Calculated properties

HgRb2Se2 (Pbam)
functional: r2SCAN+rVV10
calculated band gap: 2.1 eV